[optB88-vdW//rev-vdW-DF2] adsorbed SiF on Si–Ti-terminated C54-TiSi2(131) (lattice constants ordered a < b < c) (remark: the same calculation in rev-vdW-DF2 missed its lab check; some starts fell apart, so it may be short-lived): ΔE_form with HF, SiH4 and H2 gases as the energy reference = -1.90 eV
[r2SCAN] Si2ON2 in Cmc21, Be on Si's site (remark: this charge state isn't settled): d_min(Be–O), q = +1 = 1.55 Å, Be displacement from the ideal lattice site, charge state +1 = 0.03 Å